H interstitial (H_i) near the interface, nitrided SiO2 on 4H-SiC polar faces, 1.0 Å into the amorphous SiO2 from interface 2, the C face, (000-1), of 4H-SiC against nitrided SiO2, bonded to 1 O at charge +1, bonded to 1 O at charge -1
functional: TASK
remark: one site in one model; the H stays a proton, with its electrons on the stack's own atoms; the same calculation in HSE06 missed its lab check
ε(+1/0) − E_VBM, 4H-SiC: 0.23 eV
ε(0/-1) − E_VBM, 4H-SiC: 0.93 eV

clean Si-Co-Si trilayer-terminated CoSi2(111), O atom (in OH; bonded to H, and to Si and Co of the surface; donating an H bond to O) of reacted H2O2 (split into OH (on Si) and OH (on Co and Si)), coverage 0.91 per nm²
functional: RPBE ΔSCF on r²SCAN+rVV10 geometries
remark: its lab check passed, but had no case like this; other products may be lower
O 1s binding energy (referenced to the Fermi level, calibrated to one measured line): 531.70 eV

monoclinic Ga2O3, sodium-on-gallium substitution, octahedral Ga site, charge -2, no free-carrier scattering, 1e20 defects/cm³
functional: HSE06 (partly with r²SCAN force constants) + T-matrix and Boltzmann transport
remark: the same calculation in r2SCAN missed its lab check on dopants that give free carriers; the defect's scattering is probably a little low; the longest shear waves are probably too slow
mean defect-induced phonon scattering rate at 1 THz: 0.27 ns⁻¹

the reactant complex of the gas-phase reaction Ru(EtCp)(dmpd) + Si(OH)(NH2)3 → Ru(OSi(NH2)3)(EtCp) + Hdmpd, singlet; second reactant: a molecular model of a silanol on nitride; surface modeled: silicon nitride; Hdmpd: 2,4-dimethyl-1,3-pentadiene, dmpd: 2,4-dimethylpentadienyl
functional: ωB97M-V//ωB97X-D3(BJ)
remark: not checked against measurements
enthalpy relative to the separated reactants at 298 K: -37.5 kJ mol⁻¹

isolated slab with 7 metal-atom layers built from bulk ferroelectric Pca21 Hf0.5Zr0.5O2 in the (110) orientation, polar axis c, Hf and Zr in alternate planes, bare
functional: HSE06 on r²SCAN+rVV10 geometries
remark: this method missed its lab check; the k-mesh can miss a band edge
bulk-based ionization potential (IP) of the surface with higher E_vac: 6.98 eV
ionisation potential from the bulk valence band maximum at the lower-vacuum-level face: 6.83 eV

a-InGaZnO4 obtained at a quenching rate of 3 K ps⁻¹, O atom (bonded to 1 In and 2 Ga; 2.76 Å from the defect) at interstitial H (charge -1; as H on metal; nearest metals In at 1.8 Å, Ga at 2.7 Å, Zn at 2.9 Å, Ga at 2.9 Å and In at 2.9 Å)
functional: HSE06 on r²SCAN geometries
remark: such values missed their lab check; a learned potential made the glass; usually not the lowest form at this charge; includes a lasting rearrangement of the glass
¹⁷O quadrupolar coupling constant C_Q: 5.22 MHz

benzotriazole adsorbed on bare NiAl(110), coverage 1.08 per nm², intact
functional: r²SCAN+rVV10
remark: this method missed its lab check
E_slab+ads − E_slab − E_ads,free: -1.17 eV

dissociation of an isolated ZrCl2Br2 molecule into ZrCl2Br and Br⁻ upon capture of a free electron
functional: CCSD(T)//ωB97X-D3(BJ)
remark: not checked against measurements
thermodynamic threshold energy at 0 K: 0.93 eV

free-standing rock-salt (Fm-3m) ZnO(110) slab with 12 cation layers, bare
functional: r²SCAN+rVV10
remark: not checked against measurements; the k-mesh can miss a band edge
EA (bulk band edge, mean of both faces): 4.10 eV

AlH(CH3CH(CH3)O) adsorbed on Al-terminated Al3Ti(110)
functional: rev-vdW-DF2
shortest Al-Ti distance (adsorbate Al, surface Ti): 2.69 Å
shortest Al-Al bond length at the adsorbate/surface interface: 2.82 Å
shortest O-Al distance (adsorbate O, surface Al): 1.88 Å
C–C bond length in the adsorbate: 1.52 Å
Al–O bond length in the adsorbate: 1.87 Å
C–O bond length in the adsorbate: 1.46 Å

gaseous IrH2(NH2)(CO)3
functional: ωB97X-D3(BJ)
net dipole moment: 1.64 D

NMe3 adsorbed on amorphous Si2N2O with 1.7 NH2, 3.4 OH and 3.4 NH per nm², coverage 0.85 per nm², intact
functional: r²SCAN+rVV10
remark: one small patch, and a learned potential made the glass; the surface is metastable, as it has a lower form
deformation energy of the surface: 0.29 eV
deformation energy of the adsorbate: 0.01 eV
interaction energy of the deformed adsorbate and surface: -0.93 eV
change in nonlocal dispersion energy on adsorption: -0.20 eV

gaseous BCl(NH2), name: amidochloroboron
functional: binary-encounter-Bethe (BEB) theory on Hartree-Fock orbitals with an ωB97M-V threshold
remark: not checked against measurements
σ_ion (total, electron impact, 10 eV): 0.216 Å²
σ_ion (total, electron impact, 12 eV): 0.452 Å²
σ_ion (total, electron impact, 15 eV): 1.25 Å²
σ_ion (total, electron impact, 20 eV): 2.86 Å²
σ_ion (total, electron impact, 30 eV): 5.21 Å²
σ_ion (total, electron impact, 50 eV): 7.12 Å²

polar orthorhombic (Pca21) ZrO2, clamped to the polar phase's (111) plane at -2% biaxial strain, in its own lowest orientation
functional: HSE06 on r²SCAN+rVV10 geometries
remark: not checked against measurements
energy relative to the polar orthorhombic Pca2_1 film: -0.4 meV per formula unit

dissociation of adsorbed CH3CH2OH into adsorbed CH3CH2O and H on Br-precovered Mo(110) (5.3 Br atoms per nm²), 1.12 nm² cell
functional: RPBE//rev-vdW-DF2
remark: the layer rearranges into a higher form than its reference, and a lower one may exist; any barrier to entering the layer is left out
Ea,app (from the gas-phase reactant): 0.79 eV

thermal atomic layer deposition of NiSi from Ni(CO)4 followed by SiH3N(CH3)2 on the mixed Ni/Si-terminated NiSi(111) surface, doses: 10 Pa for 2 s then 100 Pa for 10 s, with 5 s purges
functional: a mean-field microkinetic model on r²SCAN+rVV10//rev-vdW-DF2 (worse than guessing on published processes)
remark: this model missed its lab check; growth from the precursor alone may be false; the model has no sink for the precursor's carbon, so any that stays limits growth; saturation is unsure, as dense layers rebuild the surface; no growth of NiSi, with solid C favoured; that may be false, as this functional puts deposition too far uphill
net Ni deposition per ALD cycle at 300 °C: 0.00 atoms/nm²
net Si deposition per ALD cycle at 300 °C: 0.00 atoms/nm²
net Ni deposition per ALD cycle at 400 °C: 0.00 atoms/nm²
net Si deposition per ALD cycle at 400 °C: 0.00 atoms/nm²